formula & space group & system & functional & remark & result \\
\hline
Mg4Pt2GaPb & P-6m2, No. 187 & - & LAK & - & reflectivity at 589 nm 54.04 %; RI at 589 nm 3.375; optical extinction coefficient at a wavelength of 589 nm 3.199; RI at 193 nm 1.373; optical extinction coefficient at a wavelength of 193 nm 1.837 \\
Ru2RhNi2Ga5 & R-3m & -0.5% uniaxial strain along [0001] & r2SCAN & - & reflectivity at 589 nm 48.77 %; RI at 589 nm 2.652; optical extinction coefficient at a wavelength of 589 nm 2.714; RI at 193 nm 2.446; optical extinction coefficient at a wavelength of 193 nm 2.221 \\
Fe3CoN4 & P-43m, No. 215 & - & rSCAN & - & reflectivity at 589 nm 67.14 %; RI at 589 nm 2.958; optical extinction coefficient at a wavelength of 589 nm 4.511; RI at 193 nm 1.147; optical extinction coefficient at a wavelength of 193 nm 1.717 \\
HfNbLiCuSn4 & Pmm2, No. 25 & at the lattice parameters of HfZrLiCuSn4 & r2SCAN & - & reflectivity at 589 nm 55.70 %; RI at 589 nm 3.560; optical extinction coefficient at a wavelength of 589 nm 3.370; RI at 193 nm 1.017; optical extinction coefficient at a wavelength of 193 nm 2.603 \\
3R-NbS2 & R3m, No. 160 & at 2 GPa & rev-vdW-DF2 & - & reflectivity at 589 nm 29.81 %; RI at 589 nm 3.382; optical extinction coefficient at a wavelength of 589 nm 0.266; RI at 193 nm 1.729; optical extinction coefficient at a wavelength of 193 nm 2.329 \\
Pd3Au3In2 & Pmmm, No. 47 & uniaxially strained by -0.5% along [001] & PBEsol & - & reflectivity at 589 nm 60.81 %; RI at 589 nm 2.398; optical extinction coefficient at a wavelength of 589 nm 3.596; RI at 193 nm 1.514; optical extinction coefficient at a wavelength of 193 nm 1.797 \\
ordered V2Al0.5Ga0.5 & Cmmm, No. 65 & - & PBEsol & - & reflectivity at 589 nm 54.12 %; RI at 589 nm 4.060; RI at 193 nm 1.763; optical extinction coefficient at a wavelength of 193 nm 2.279 \\
ErRhIn5 & P4/mmm, No. 123 & - & PBEsol & - & reflectivity at 589 nm 61.77 %; RI at 589 nm 3.122; optical extinction coefficient at a wavelength of 589 nm 3.959; RI at 193 nm 1.073; optical extinction coefficient at a wavelength of 193 nm 2.164 \\
Hf2Ti6SiGe3 & C2, No. 5 & - & PBEsol & - & reflectivity at 589 nm 54.62 %; RI at 589 nm 3.232; optical extinction coefficient at a wavelength of 589 nm 3.252; RI at 193 nm 1.643; optical extinction coefficient at a wavelength of 193 nm 2.525 \\
ordered Ir2Te1.25S1.75 & P1, No. 1 & +2.4% equibiaxial strain in (001) & r2SCAN & - & reflectivity at 589 nm 48.47 %; RI at 589 nm 4.149; optical extinction coefficient at a wavelength of 589 nm 2.387; RI at 193 nm 1.760; optical extinction coefficient at a wavelength of 193 nm 2.106 \\
Lu2Ni4InSi3 & P-4m2, No. 115 & at the lattice parameters of La2Ni4InSi3 & PBEsol & - & reflectivity at 589 nm 52.23 %; RI at 589 nm 2.341; optical extinction coefficient at a wavelength of 589 nm 2.905; RI at 193 nm 1.490; optical extinction coefficient at a wavelength of 193 nm 2.295 \\
Ta3Pt5 & Cmmm, No. 65 & - & r2SCAN & - & reflectivity at 589 nm 57.51 %; RI at 589 nm 3.864; optical extinction coefficient at a wavelength of 589 nm 3.566; RI at 193 nm 1.695; optical extinction coefficient at a wavelength of 193 nm 2.341 \\
MoNbS4 & P-6m2, No. 187 & - & rev-vdW-DF2 & - & reflectivity at 589 nm 36.86 %; RI at 589 nm 3.998; optical extinction coefficient at a wavelength of 589 nm 0.591; RI at 193 nm 1.538; optical extinction coefficient at a wavelength of 193 nm 2.267 \\
Ag2CdSnTe4 & I-42m, No. 121 & uniaxially strained by +2% along [001] & PBEsol & - & reflectivity at 589 nm 31.00 %; RI at 589 nm 3.262; optical extinction coefficient at a wavelength of 589 nm 0.864; RI at 193 nm 1.208; optical extinction coefficient at a wavelength of 193 nm 2.001 \\
Ru2NiAl3 & P4/mmm, No. 123 & - & optPBE-vdW & - & reflectivity at 589 nm 45.04 %; RI at 589 nm 2.487; optical extinction coefficient at a wavelength of 589 nm 2.438; RI at 193 nm 2.385; optical extinction coefficient at a wavelength of 193 nm 2.020 \\
SrPtSn & P2_13, No. 198 & - & r²SCAN+rVV10 & - & reflectivity at 589 nm 52.38 %; RI at 589 nm 2.688; optical extinction coefficient at a wavelength of 589 nm 2.996; RI at 193 nm 1.288; optical extinction coefficient at a wavelength of 193 nm 1.503 \\
TiNb2S2Se4 & P3m1 & - & r²SCAN+D3(BJ) & - & reflectivity at 589 nm 29.77 %; RI at 589 nm 3.281; optical extinction coefficient at a wavelength of 589 nm 0.599; RI at 193 nm 1.415; optical extinction coefficient at a wavelength of 193 nm 2.068 \\
MgP4O8 & P-1 & - & PBEsol & - & reflectivity at 589 nm 15.25 %; RI at 589 nm 2.280; optical extinction coefficient at a wavelength of 589 nm 0.054; RI at 193 nm 1.949; optical extinction coefficient at a wavelength of 193 nm 0.798 \\
AgMnS2 & P63/mmc & - & rMS-RPBEl & - & reflectivity at 589 nm 38.39 %; RI at 589 nm 3.481; optical extinction coefficient at a wavelength of 589 nm 1.588; RI at 193 nm 1.310; optical extinction coefficient at a wavelength of 193 nm 1.337 \\
LiBiO2 & P4/nmm & - & LDA & - & reflectivity at 589 nm 20.91 %; RI at 589 nm 2.580; optical extinction coefficient at a wavelength of 589 nm 0.482; RI at 193 nm 1.724; optical extinction coefficient at a wavelength of 193 nm 1.462 \\
LaCuO3 & R-3c, No. 167 & uniaxially strained by -3% along [0001] & PBEsol & - & reflectivity at 589 nm 42.10 %; RI at 589 nm 1.484; optical extinction coefficient at a wavelength of 589 nm 2.020; RI at 193 nm 2.049; optical extinction coefficient at a wavelength of 193 nm 0.791 \\
Hf5TaSiC3 & P3m1, No. 156 & - & PBEsol & - & reflectivity at 589 nm 54.70 %; RI at 589 nm 3.202; RI at 193 nm 1.583 \\
Hf2Rh2Zn & Immm, No. 71 & - & r2SCAN & doubtful: two programs disagree under PBEsol & reflectivity at 589 nm 48.12 %; RI at 589 nm 2.822; optical extinction coefficient at a wavelength of 589 nm 2.674 \\
VBSbO & P4/nmm & on the lattice of VBAsO & r2SCAN & - & reflectivity at 589 nm 46.40 %; RI at 589 nm 3.112; optical extinction coefficient at a wavelength of 589 nm 2.513; RI at 193 nm 1.202; optical extinction coefficient at a wavelength of 193 nm 1.927 \\